Calculated properties

ordered Ni4Ga0.5Al0.5 (space group R-3m) by r²SCAN -> modulus of rigidity (G) 97 GPa, Young's modulus 252 GPa
SnMoO4 (space group I41md) by SCAN -> site magnetic moment (max.) 1.12 μB, saturation magnetization 0.33 T, Fermi-level spin polarization magnitude 100 %, ferromagnetic stabilization energy relative to the lowest competing magnetic order 18 meV per magnetic atom